First-principles data

Within TPSSh, Si substituting for P (site 5 of 5) in In4Al2P5Sb [P1] (1 in 10) (remark: doubtful: differences from other cells or methods may come from unequal k-meshes, smearings or other settings) is found to have a calculated largest gap near EF of 0.768 eV, a total spin moment ms of the cell of 0.000 μB and a largest local magnetic moment (spin contribution) of 0.000 μB.
titanium molybdenum silicide (TiMo2Si6) [C222, orthorhombic] was studied in r2SCAN-L, where its electronic DOS in a window of about ±0.4 eV centered on the Fermi energy equals 0.346 states/eV per atom.
Within SCAN+rVV10, K substituting for Mo in MoP [P3m1] (1 in 18) (remark: doubtful: it includes the strain energy of another functional's geometry) is found to have a substitution energy of 5.4 eV.
Within PBEsol, the (010) face of intermetallic Au3In2Sn [P21/m, monoclinic] (7.7 Å thick film) is found to have a vacuum work function of 4.0 eV.
intermetallic Ba4Sr2Ca3 [C2/m, monoclinic] was studied in r2SCAN+rVV10, where its formation enthalpy equals 0.0 eV atom⁻¹.
A neutral hafnium vacancy (V(Hf)) (next to 5 Bi, 3 Hf and 1 Ti) in ordered Hf0.75Ti0.25Bi [Pmmn, orthorhombic] (periodic cell with 32 atoms) was studied in rVV10, where its electronic DOS in a window of about ±0.4 eV centered on the Fermi energy equals 0.915 states/eV per atom.
Within TASK, the (100) face of intermetallic Cu7Al3 [C2/m, monoclinic] (6.4 Å thick film) (remark: doubtful) is found to have an electronic DOS in a window of about ±0.2 eV centered on the Fermi energy of 0.400 states/eV per atom.
Within r2SCAN, intermetallic IrPt2Ni3Al6 [P4mm, tetragonal] is found to have a cell parameter a of 2.908 Å and a lattice constant c of 18.35 Å.
Within optB88-vdW, a neutral sulfur vacancy (V(S)) (site 1 of 3) in TiSn3S6Se2 [P-3m1, trigonal] (36-atom supercell, referenced to the pure elements) (remark: doubtful: it includes the strain energy of another functional's geometry) is found to have a defect formation energy of 1.3 eV.
A chromium-for-tungsten substitution (Cr(W)) in ordered W0.5Mo0.5O2 [P-6m2, hexagonal] ((0001)-oriented, in-plane biaxial strain of +2%, 1 of 4 sites doped) was studied in rev-vdW-DF2, where its cell parameter a equals 2.881 Å, its lattice constant c equals 9.842 Å, its ⟨dNN⟩ (dopant site, 6-fold coordination) equals 2.029 Å and its ΔV/V (per-atom volumes) equals -0.816 %.
intermetallic Ru5Ni3 [P-6m2, hexagonal] was studied in GAM (remark: doubtful: it includes the strain energy of another functional's geometry), where its formation enthalpy equals 0.1 eV atom⁻¹.
Within r2SCAN-L, the (101) surface of MgSc5Ir4 [P4/mmm] (12.3 Å film) (remark: doubtful: it includes the strain energy of another functional's geometry) is found to have a surface energy γ of 2.0 J/m².
Within LDA, the (001) face of KSbF6 [Fm-3m, cubic] (13.6 Å thick film) is found to have an ionisation energy of 9.9 eV.
Within HSE06, the (010) face of gadolinium oxide (GdO2) [C2/m, monoclinic] (3.9 Å thick film) is found to have a net magnetization of 2.3 μB per atom.
titanium tin sulfide (TiSnS4) [P21/c, monoclinic] was studied in r2SCAN, where its calculated bandgap energy equals 0.0 eV.
The (010) face of La6PAs5 [C2/m, monoclinic] (19.4 Å thick film) was studied in PBEsol, where its calculated bandgap energy equals 0.0 eV.
The (11-20) face of CsClF6 [R-3, rhombohedral] (15.8 Å thick film) was studied in r2SCAN, where its calculated Eg^dir equals 3.530 eV.
Within r2SCAN+D3(BJ), a neutral tellurium vacancy (V(Te)) in K5AuO2Te [P4/mmm, tetragonal] (periodic cell with 36 atoms) is found to have a calculated largest gap near EF of 1.192 eV and a calculated energy gap between occupied and unoccupied states of 0.032 eV.
Within HSE06, a neutral palladium-on-platinum antisite (Pd(Pt)) (site 3 of 4) in titanium platinum palladium germanide (Ti2PtPdGe2) [Pm, monoclinic] (periodic cell with 48 atoms) is found to have a calculated largest gap near EF of 1.151 eV and a calculated energy gap between occupied and unoccupied states of 1.151 eV.
Within MGGAC, a nanosheet of TeSe2 [R-3m, rhombohedral] (1L) is found to have an ionisation energy of 5.9 eV.
Hf4TaSe10 [P-3m1] was studied in optB88-vdW, where its electronic DOS in a window of about ±0.4 eV centered on the Fermi energy equals 0.207 states/eV per atom.
A silicon-for-aluminum substitution (Si(Al)) (3-fold site) in intermetallic PdAl3 [P21/m, monoclinic] (1 out of 36) was studied in vdW-DF2 (remark: doubtful: it includes the strain energy of another functional's geometry), where its substitution energy equals 1.5 eV.
HfTaGe [P4/nmm] was studied in PBEsol, where its electronic DOS in a window of about ±0.2 eV centered on the Fermi energy equals 0.395 states/eV per atom.
Within PET-OMAD-S (machine-learned potential), intermetallic Y4ScAg5 [P4/mmm, tetragonal] is found to have a minimum optical phonon frequency ω_min at the Γ point (imaginary modes negative) of 41.96 1/cm.